First-principles data

compound & system & theory & remark & NQCC C_Q for ¹⁷O [MHz] & η (EFG) \\
\hline
amorphous InGaZnO4 & O atom (bonded to 2 In, 1 Ga and 1 Zn; 3.68 Å from the defect) at interstitial H (charge -1; as H on metal; nearest metals Zn at 1.7 Å, Zn at 1.7 Å, Zn at 2.6 Å, Zn at 2.8 Å and Zn at 3.3 Å) & r2SCAN & such values missed their lab check; a learned potential made the glass; usually not the lowest form at this charge; includes a lasting rearrangement of the glass & -1.75 & 0.83 \\